## NbTlF$_8$ in Amm2
PBEsol results
volume: 13.7 Å³ per atom

## CuIrLa in Imma
HSE06 results
volume: 18.4 Å³ per atom

## VBiCl$_6$ in R-3, under uniaxial strain of +1% in the [0001] direction
BEEF-vdW results
largest spin moment on one atom: 1.860 μB
energy relative to the unstrained cell: 0.270 meV/atom
uniaxial stress, positive in tension: 0.372 GPa

## Ni$_5$Ir$_2$Fe$_3$ in P3m1
PBEsol results
density of states within about 0.2 eV of the Fermi level: 1.335 states/eV per atom
spin polarisation near the Fermi level: -15.72 %
largest spin moment on one atom: 2.530 μB

## Ni$_2$PtCoSi$_5$ in Imm2
PET-OMat-S (machine-learned potential) results
formation energy: -0.36 eV per atom

## C$_6$Cl$_4$Se$_6$Ru$_2$ in C2/m, at 2 GPa
r²SCAN+rVV10 results
mean electron effective mass: 0.75 electron masses

## InCu$_4$Ca in F-43m, +3% (110) biaxial strain, out-of-plane dimension fixed
PBEsol results
density of states within about 0.2 eV of the Fermi level: 0.468 states/eV per atom
energy relative to the unstrained cell: 16.91 meV/atom
mean in-plane stress, positive in tension: 5.775 GPa

## Nb$_2$TiGe$_2$ in P4/mbm
MS-B86bl results
density of states within about 0.2 eV of the Fermi level: 0.326 states/eV per atom

## Hg$_2$Cd$_5$Se$_7$ in R3m
HSE06 results
theoretical band gap: 0.80 eV

## Ni$_2$FeS$_4$ in C2/m
PBEsol results
formation energy: -0.47 eV per atom

## TiPbO$_3$ in P2$_1$/m
PET-MAD-S 1.6+D3(BJ) (machine-learned potential) results
bulk modulus: 49 GPa
measured: TiPbO3 (tetragonal perovskite, P4mm): bulk modulus = 85.7 GPa (X-ray diffraction)

## AgCdAlTe3 in Cm, +0.8% biaxial strain in the (001) plane
MS0 results
remark: doubtful
hole mass (harmonic mean over directions): 0.648 m_e

## MoBaS$_4$ in I4$_1$/a
PBEsol results
volume: 27.3 Å³ per atom

## Li2CdGeTe4 in I-42m
GAM results
mean electron effective mass: 0.14 electron masses

## AlIn$_6$Sb$_7$ in R3m
r²SCAN results
volume: 34.4 Å³ per atom

## LaZn$_2$Si$_2$ in P4/mmm
TASK results
density of states within about 0.2 eV of the Fermi level: 0.258 states/eV per atom

## Yb$_4$SiSe$_3$ in I4/mmm
PET-OMat-S (machine-learned potential) results
formation energy: -1.51 eV per atom

## ReMo$_3$S$_6$Te$_2$ in Cm, at 4 GPa
r²SCAN+D3(BJ) results
density of states within about 0.4 eV of the Fermi level: 0.234 states/eV per atom

## SbCl$_5$ in P6$_3$/mmc, at 0.5 GPa
r²SCAN+D3(BJ) results
hole mass (harmonic mean over directions): 3.562 m_e

## Ni$_3$Ru$_3$Ge$_2$Si$_2$ in Cm, biaxially strained by +1% in the (010) plane
PBEsol results
volume: 13.7 Å³ per atom

## Li$_2$Au$_2$La in I4/mmm, biaxially strained by -0.8% in the (001) plane
HISS+SOC results
density of states within about 0.2 eV of the Fermi level: 0.374 states/eV per atom

## AsOF in Cc, at 8 GPa
HSE06+BSE results
binding energy of the lowest direct exciton: 0.585 eV
energy of the lowest bright exciton: 4.706 eV
refractive index at 589 nm with excitons: 2.118

## VZr$_2$Hf$_3$N$_6$ in P3m1, biaxially strained by -1% in the (0001) plane
HISS results
theoretical band gap: 0.00 eV

## K2SiS3 in C2/m
SG4 results
remark: doubtful
hole mass (harmonic mean over directions): 2.087 m_e

## SrB2PtO6 in R-3
MACE-MPA-0 (machine-learned potential) results
volume: 11.8 Å³ per atom

## Bi$_2$S$_2$Se in R-3m
rev-vdW-DF2 results
hole mass (harmonic mean over directions): 0.405 m_e
shear modulus (Hill average): 21.40 GPa
Young's modulus (Hill average): 53.32 GPa
elastic constant C11: 86.51 GPa
elastic constant C12: 26.12 GPa

## Sn₄Ge₄SeSTe₆ in Pm, under biaxial strain of -2% in the (001) plane
r²SCAN results
volume: 28.7 Å³ per atom

## CdSn5O6, sheet, +1.6% biaxial strain in its plane
PBEsol results
energy relative to the unstrained cell: 2.754 meV/atom
mean in-plane stress, positive in tension: 0.875 N/m

## NiPtFe$_3$Mn in Pmm2
rev-vdW-DF2 results
remark: doubtful
net magnetic moment: 0.93 μB per atom

## Pt$_2$Ta$_2$GeSi in Pmc2$_1$
r²SCAN results
density of states within about 0.4 eV of the Fermi level: 0.481 states/eV per atom

## InPS$_3$Se in P1
PBEsol results
remark: without LO-TO splitting
highest zone-center phonon frequency: 535 cm⁻¹

## Ag2CuAsO4 in P1
WC results
remark: doubtful: it includes the strain energy of another functional's geometry
formation energy: -0.57 eV per atom